Computed values

We ran r2SCAN meta-GGA on Rb3H3P2O8 (C2/m) and found that its mean Bader atomic volume of rubidium is 26.0 Å3, its mean Bader atomic volume of hydrogen is 1.1 Å3, its mean Bader atomic volume of phosphorus is 2.9 Å3 and its mean Bader atomic volume of oxygen is 17.5 Å3.
We ran r2SCAN+rVV10 on Na3Ca2PaSe6 (C2/m) and found that its convex hull distance ΔE_hull is 0.0 meV/atom, its E_coh is 4.39 eV/atom, its D_calc is 4.61 g/cm3 and its formation energy with SOC is -1.820 eV/atom.
When InCl2 (Pnna) is calculated with r2SCAN meta-GGA, the r²SCAN energy gap without spin-orbit interaction is 2.80 eV.
When Eu2RuRh4B4 (Fmmm) is calculated with r2SCAN meta-GGA, the saturation magnetic polarisation Js is 1.00 T and the spin polarisation P(EF) is 47 %.